Simulation summary

trigonal Cr₅S₆(101̄0) slab, top layer Cr₃S₄, then Cr₄S₄ / DFT-r2SCAN / average surface stress (f_xx + f_yy)/2 (positive in tension) 0.2 N/m
AgCdInS₃(010) slab (space group Cm), top layer AgCdInS₃, then AgCdInS₃ / r2SCAN+rVV10 / E_surf 0.54 J/m^2
Sr2Cu2ZrSe5 (space group C2/m), (20-1) surface, ending in half a plane of ZrSe2 over Cu, from the bulk band edges / DFT-r2SCAN / valence band maximum below the vacuum level 5.35 eV
lithium hexatitanate (space group C2/m), C_O defect, 4i site at (0.3, 0, 0.57) / DFT-HSE06 (remark: further charges may be stable) / (2−/4+) CTL above the VBM 3.29 eV / (2−/4+) CTL below the CBM 1.34 eV
m-hafnium(IV) oxide, Al_Hf-S_O / DFT-HSE06 (remark: a level of Al_Hf–S_O may be missing) / binding energy E_b (Fermi level in the middle of the gap, positive if bound) 1.47 eV / binding energy E_b (Fermi level at the conduction band minimum, positive if bound) 1.35 eV / binding energy E_b (neutral pair from neutral constituents, positive if bound) 2.38 eV
Ba₂InGaO₅ (space group Imma), Vac_O defect, 8g site at (0.25, 0.01, 0.25) / r2SCAN with HSE06 band edges (remark: further charges may be stable) / emission FWHM at 300 K for hole capture in charge state +1 0.53 eV
CdInAsS (space group R3m), C_As defect / DD-RSH-CAM / (−/0) CTL above the VBM 0.04 eV / (−/0) CTL below the CBM 1.06 eV
Gd₂Mo₀.₅Ti₁.₅O₇ (space group I4₁/a), chemically disordered alloy / r2SCAN+U / average magnitude of the local Gd spin moment (atomic spheres) 6.83 μ_B / average magnitude of the local Mo spin moment (atomic spheres) 1.11 μ_B
Cd₄ZnS₅ (space group R3m), Sᵢ defect / r2SCAN with HSE06 band edges / (+/2+) CTL above the VBM 0.10 eV / (+/2+) CTL below the CBM 2.10 eV / (0/+) CTL above the VBM 0.59 eV / (0/+) CTL below the CBM 1.61 eV
ferropseudobrookite (ferrous dititanate), (023) slab, top layer O, then O, O and O / r2SCAN+U / offset of occupied surface levels above the VB edge 0.29 eV / empty surface state depth below E_C 0.23 eV / average surface stress (f_xx + f_yy)/2 (positive in tension) 1.9 N/m
WRu₃(010) slab (space group Pmmn), top layer half a layer of Ru, then WRu / DFT-r2SCAN / out-of-plane displacement of outer ruthenium atoms (positive away from the slab centre) -0.12 Å
rhombohedral barium metatitanate, Niᵢ defect / DD-RSH-CAM (remark: further charges may be stable) / emission FWHM at 300 K for hole capture in charge state +1 0.83 eV